Compound & Method & Remark & Result \\
\hline
Si diffusion along the Σ7 (321)[-111] symmetric tilt grain boundary in bcc W & RPBE & the same calculation in r2SCAN missed its lab check & energy penalty for substitutional occupancy by Si relative to its most stable state there 0.00 eV; relative stability of the Si_W–V_W pair (energy above the most stable Si state there) 1.58 eV; energy difference between the Si interstitial or interstitialcy and the most stable state of Si there 0.37 eV \\
diffusive transport of silicon along the Σ3[1-10](111) symmetric tilt GB in rhodium (fcc) & r2SCAN & this method missed its lab check & energy penalty for substitutional occupancy by Si relative to its most stable state there 0.00 eV; relative stability of the Si_Rh–V_Rh pair (energy above the most stable Si state there) 1.54 eV \\
Si diffusion along the Σ11 (113)[1-10] symmetric tilt grain boundary in bcc Mo & PBEsol & the same calculation in r2SCAN missed its lab check & energy penalty for substitutional occupancy by Si relative to its most stable state there 0.00 eV; relative stability of the Si_Mo–V_Mo pair (energy above the most stable Si state there) 1.24 eV; energy difference between the Si interstitial or interstitialcy and the most stable state of Si there 0.84 eV \\